Computed values

| Crystal | Space group | Case | Functional | Calculated energy gap [eV] |
|---|---|---|---|---|
| ordered Mg0.5Zn0.5Te | No. 115 | uniaxially strained by +2.4% along [001], zero transverse strain | PBEsol+D3(BJ) | 1.58 |
| TiPdPb intermetallic | No. 216 | lattice fixed to that of TiPdSn | r²SCANh | 0.82 |
| ZnLaPt2Al2 intermetallic | No. 164 | lattice fixed to that of MgLaPt2Al2 | HSE06 | 0.00 |
| As2In3N | No. 156 | biaxial ε∥ = +2%, (10-10) plane | MS0 | 0.00 |
| ScTi3 intermetallic | No. 194 | - | PBEsol+DMFT | 0.00 |
| rubidium sodium zinc sulfide (RbNaZnS2) | No. 15 | - | r²SCAN+D3(BJ) | 2.94 |
| V2Pt3Zn intermetallic | No. 123 | -1.5% uniaxial deformation along [001] | HSE06 | 0.00 |
| Ba4FN3 | No. 221 | - | HSE06 | 0.00 |
| ordered LaSe1.5S0.5 | No. 44 | - | HISS+SOC | 2.21 |
| vanadium germanide (V5Ge) | No. 65 | lattice fixed to that of V5Sn | PBEsol | 0.00 |
| titanium ruthenium iron germanide (TiRuFeGe) | No. 216 | +3% uniaxial deformation along [001] | HISS | 1.62 |
| AsPSc2Se8 | No. 5 | - | HSE06+D3(BJ) | 1.14 |